Simulation summary

## C₃H₉O₃NS (space group P2₁2₁2₁)
GW (G0W0@r2SCAN) results
calculated electronic band gap: 9.4 eV

## iron trigallide (space group P4₂/mnm)
DFT (r2SCAN) results
calculated electronic band gap: 0.6 eV

## CFC-13 (space group Cmc2₁)
hybrid DFT (HSE06) results
calculated electronic band gap: 8.3 eV

## Sc₆S₅ (space group C2/m)
DFT-PBEsol results
calculated electronic band gap: 0.0 eV

## Ga₂Mn₃O₈ (space group C2/m)
hybrid DFT (HSE06) results
calculated electronic band gap: 3.0 eV

## trinickel phosphide (space group Pm-3m)
DFT (r2SCAN) results
calculated electronic band gap: 0.0 eV
observed: Ni3P (I-4): band gap = 0 eV (a metal, no gap)

## W₂V₃ (space group C2/m), treated as non-magnetic
DFT (r2SCAN) results
calculated electronic band gap: 0.0 eV

## HfSi₂O₆ (space group C2/c)
hybrid DFT (HSE06) results
calculated electronic band gap: 7.4 eV

## Cr₂BaO₄ (space group Pmmn)
hybrid DFT (HSE06) results
calculated electronic band gap: 3.8 eV

## Bi3AsTe3 (space group P21/m)
r2SCAN+rVV10 results
remark: without spin-orbit coupling
calculated electronic band gap: 0.3 eV

## Al₂ZrGe (space group I4/mmm)
OFR2 results
calculated electronic band gap: 0.0 eV

## Ca4Ti4O11 (space group P1)
DFT (r2SCAN) results
calculated electronic band gap: 0.0 eV

## Ca3SiBr2 (space group C2/m)
hybrid DFT (HSE06) results
calculated electronic band gap: 1.0 eV

## churchite-(Y) (YPO₄·2H₂O)
G0W0 with spin-orbit coupling results
calculated electronic band gap: 9.3 eV

## CdAu₂La₂ (space group P4/mbm)
DFT (r2SCAN) results
calculated electronic band gap: 0.0 eV

## Rh₃Mn (space group Pm-3m)
DFT (r2SCAN) results
calculated electronic band gap: 0.0 eV

## Ca4AsCl5 (space group Cmmm)
hybrid DFT (HSE06) results
calculated electronic band gap: 2.8 eV

## FeRb₃O₃ (space group C2/m)
hybrid DFT (HSE06) results
calculated electronic band gap: 3.5 eV

## HgGeTe (space group P3m1)
hybrid DFT (HSE06) results
calculated electronic band gap: 0.0 eV

## Ag2HgTeBr2 (space group Cmc21)
hybrid DFT (HSE06) results
calculated electronic band gap: 1.8 eV

## γ-Na2BeF4 (space group Pnma)
hybrid DFT (HSE06) results
calculated electronic band gap: 9.1 eV

## HgCu₂GeSe₂S₂ (space group C2)
r2SCAN+rVV10 results
calculated electronic band gap: 0.1 eV

## NbInO₃ (space group Fd-3m)
hybrid DFT (HSE06) results
calculated electronic band gap: 0.0 eV

## Th₃Cr₂N₆ (space group I4/mmm)
DFT (r2SCAN) results
calculated electronic band gap: 0.0 eV